{"compound": "single Cl adatom on bare α-quartz SiO2(0001), closed by siloxane bridges", "method": "transition-state theory on rev-vdW-DF2", "remark": "the same calculation in r2SCAN+rVV10 missed its lab check on barriers; the prefactor is assumed, and may be tenfold off", "rate per path of hopping in the easiest direction (25 °C) [s⁻¹]": 1.7e+11}
{"compound": "hafnium adatom on copper (111)", "method": "transition-state theory on PBEsol", "remark": "the same calculation in r2SCAN+rVV10 missed its lab check on barriers; the prefactor is assumed, and may be tenfold off; only a scale, as the barrier is under 3 kT", "rate per path of hopping in the easiest direction (25 °C) [s⁻¹]": 8.9e+11, "rate per path of hopping in the easiest direction (100 °C) [s⁻¹]": 1.6e+12, "rate per path of hopping in the easiest direction (250 °C) [s⁻¹]": 3.6e+12, "rate per path of hopping in the easiest direction (400 °C) [s⁻¹]": 5.9e+12}
{"compound": "a single W adatom on Zn(0001)", "method": "transition-state theory on r²SCAN+rVV10", "remark": "this method missed its lab check on barriers", "rate per path of hopping in the easiest direction (25 °C) [s⁻¹]": 0.012, "rate per path of hopping in the easiest direction (100 °C) [s⁻¹]": 11, "rate per path of hopping in the easiest direction (250 °C) [s⁻¹]": 24000, "rate per path of hopping in the easiest direction (400 °C) [s⁻¹]": 1.7e+06}
{"compound": "Ge monomer on the bare WC(0001) surface with W termination", "method": "transition-state theory on r²SCAN+rVV10", "remark": "this method missed its lab check on barriers", "rate per path of hopping in the easiest direction (25 °C) [s⁻¹]": 1.6e+07, "rate per path of hopping in the easiest direction (100 °C) [s⁻¹]": 1.7e+08, "rate per path of hopping in the easiest direction (250 °C) [s⁻¹]": 2.7e+09, "rate per path of hopping in the easiest direction (400 °C) [s⁻¹]": 1.2e+10}
{"compound": "boron adatom on gold (100)", "method": "transition-state theory on RPBE", "remark": "the same calculation in r2SCAN+rVV10 missed its lab check on barriers; the saddle lies beneath the surface; the prefactor is assumed, and may be tenfold off", "rate per path of hopping in the easiest direction (25 °C) [s⁻¹]": 81, "rate per path of hopping in the easiest direction (100 °C) [s⁻¹]": 16000, "rate per path of hopping in the easiest direction (250 °C) [s⁻¹]": 6.8e+06, "rate per path of hopping in the easiest direction (400 °C) [s⁻¹]": 2.1e+08}
{"compound": "a single Co adatom on Pt(111) under 3% of biaxial tension", "method": "transition-state theory on r²SCAN+rVV10 with PBEsol's prefactor", "remark": "not checked against measurements; the slab's magnetism may be an artefact", "rate per path of hopping in the easiest direction (25 °C) [s⁻¹]": 7.4e+08, "rate per path of hopping in the easiest direction (100 °C) [s⁻¹]": 4.3e+09, "rate per path of hopping in the easiest direction (250 °C) [s⁻¹]": 3.2e+10, "rate per path of hopping in the easiest direction (400 °C) [s⁻¹]": 9.8e+10}
{"compound": "one adsorbed Pt atom on a (111)-oriented Al substrate compressed by 1.5% along both in-plane directions", "method": "transition-state theory on PBEsol with r²SCAN+rVV10's prefactor", "remark": "not checked against measurements", "rate per path of hopping in the easiest direction (25 °C) [s⁻¹]": 6.6e+10}
{"compound": "Au/Ti(0001) (single adatom, 1.5% biaxial tensile strain)", "method": "transition-state theory on PBEsol", "remark": "not checked against measurements; only a scale, as the barrier is under 3 kT", "rate per path of hopping in the easiest direction (250 °C) [s⁻¹]": 1.4e+11, "rate per path of hopping in the easiest direction (400 °C) [s⁻¹]": 2.4e+11}